Simulation summary

Tl4SiS4 [Cc] by r2SCAN and r2SCAN+rVV10 → optical dielectric constant 7.24, lattice contribution to the permittivity ε_latt 19.4, n 2.69, double refraction 0.128, R (below E_g) 0.210, optical polarizability 39.1 Å³ per formula unit